1T-chromium ditelluride (P-3m1) was studied in rVV10 (remark: doubtful), where its magnetocrystalline anisotropy energy (positive for an easy axis) equals -0.357 meV/atom.